LDA predicts that a freestanding sheet of rhombohedral Y2GeI2 (R-3m) (1-layer slab) has an ionisation energy of 4.74 eV.
r2SCAN+D4 gives the (010) surface of monoclinic Sr2CN2Cl2 (C2/m) (4.2-Å-thick slab) an ionisation energy of 5.40 eV.
r2SCAN predicts that the (11-20) surface of rhombohedral ordered GaAs0.5Sb0.5 (R3m) (8.3-Å-thick slab) (remark: doubtful: it includes the strain energy of another functional's geometry) has an E_surf of 0.55 J m⁻².
Experimentally, MoS2 (P63/mmc) has an electron affinity of 4 eV. LDA predicts that a freestanding sheet of 3R-MoS2 (R3m) (4-layer) (remark: doubtful) has an electron affinity χ of 4.68 eV.
PBEsol predicts that a (10-10) thin film of ZnTe (around 11 angstroms thick, outermost tellurium swapped out for oxygen) has an ionisation energy of 5.06 eV.
HSEsol gives the (110) surface of zinc-blende Si0.5Ge0.5 (F-43m) (H-terminated 9.8 Å slab) a calculated direct band gap of 1.651 eV.
PBE predicts that tetragonal CoCu (P4/mmm) (remark: doubtful: the cell and its end members may not have kept one structure) has a ΔE_mix vs. Fm-3m Co and Fm-3m Cu of 167.5 meV/atom.
r2SCAN predicts that a freestanding sheet of WS2 has a calculated energy band gap of 1.91 eV.
SevenNet-0 (machine-learned potential) predicts that the (110) surface of monoclinic AgPS3 (C2/m) (17.0-Å-thick slab) has an E_surf of 0.02 J m⁻².
In experiments on bulk AlP (zincblende, F-43m), the band gap is 2.42 eV (300 K, indirect). optB88-vdW predicts that the (10-10) surface of wurtzite AlP (6.7-Å-thick slab) has a calculated energy band gap of 1.85 eV.
PBE+D3(BJ) gives rhombohedral ordered LuAl0.5Ga0.5O3 (R3) (remark: doubtful: it includes the strain energy of another functional's geometry) an E_f of -2.98 eV/atom.
rev-vdW-DF2 predicts that a freestanding sheet of rhombohedral PbSnSe3 (R3m) (3-layer) has a DOS near EF (about ±0.2 eV) of 0.312 states/eV per atom.
r2SCAN+D3(BJ)-ATM gives the (010) surface of monoclinic TiMoAl6 (C2/m) (7.6-Å-thick slab) (remark: doubtful: it includes the strain energy of another functional's geometry) an E_surf of 2.21 J m⁻².
LDA gives As substituting for S (site 2 of 2) in Mg3S2Se (P3m1) (1 in 8) a largest local magnetic moment (spin contribution) of 0.307 Bohr magnetons.
PBEsol gives the (11-20) surface of WC-type MoN (P-6m2) (8.6 Å film) a DOS near EF (about ±0.2 eV) of 0.623 states/eV per atom.
LDA predicts that the (110) surface of rock-salt RbBr (14.9-Å-thick slab) has an electron affinity χ of 2.14 eV.